The reaction Ga-O + H2 → Ga-H + H-O of one molecule with one Ga-O bond in amorphous InGaZnO4 (at one 2.11 Å bond picked as typical, with the attacked Ga bonded to 5 O, and the leaving O to 1 Zn, 2 In and 1 Ga at angles of 98°, 110° and 139° to the bond) was studied in transition-state theory on r²SCAN+rVV10 (remark: not checked against measurements; a learned potential made the glass; other bonds change too; may be several orders of magnitude too high; the search is unsure in glasses with a metal; reducing the cations instead may be far more favourable; no tunnelling or back reaction), where its lg k at 25 °C (rate constant k in s⁻¹, reactant molecule already beside the bond) equals -20.2 and its base-10 logarithm of the per-bond reaction rate in s⁻¹ under equilibrium with the gas phase (p = 1 bar, T = 25 °C) equals -32.8.
Within transition-state theory on optB88-vdW//r²SCAN+rVV10, the reaction O-H* + AlEt3 → O-AlEt2* + C2H6 (AlEt3 = triethylaluminium) at a full inhibitor layer of (dimethylamino)trimethylsilane (bound by SiMe3(NMe2) + H* → SiC3H9* + C2H7N; 2.8 per nm²) on amorphous SiO2 with 4.1 OH/nm² (at a gas pressure of 10 Pa, in a 1.45 nm² simulation cell) (remark: not checked against measurements; one patch of a glass that a learned potential made; the slab has a lower form; with estimated vibrations) is found to have a log10(net TOF / s⁻¹) at 150 °C, without competing reactions of -13.8, a log10(net TOF / s⁻¹) at 250 °C, without competing reactions of -11.8 and a log10(net TOF / s⁻¹) at 350 °C, without competing reactions of -10.5.